r2SCAN+rVV10 predicts that Au2CuLa4Sb8 (space group I-42m) has a lanthanum 5d occupation number per atom of 2.2, an occupied La 5d band center relative to the Fermi level of -2.59 eV, a lanthanum 4f occupation number per atom of 0.2, an occupied La 4f band center relative to the Fermi level of -1.46 eV, a copper 3d occupation number per atom of 9.8 and an occupied Cu 3d band center relative to the Fermi level of -2.82 eV.
r2SCAN predicts that ZrGd2O5 (space group Cmcm) has a ratio of bulk to shear moduli (K/G) of 3.30, a speed of longitudinal sound waves of 5.71 km/s, a transverse elastic wave velocity vt of 2.65 km/s, a vm of 2.99 km/s, a Debye temperature (ΘD) of 352 K and a lower limit of lattice thermal conductivity of 0.96 W m⁻¹ K⁻¹.
r2SCAN shifted to the HSE06 gap gives GaRhTiMg (space group F-43m) a direct absorption coefficient at 589 nm of 50 per μm and a maximum theoretical PV efficiency for a 0.5-micrometer-thick absorber (direct absorption only) of 13.6 %.
r2SCAN gives EuMgPb2 (space group P4/mmm) a lead 6p occupation number per atom of 2.8 and an occupied Pb 6p band center relative to the Fermi level of -2.12 eV.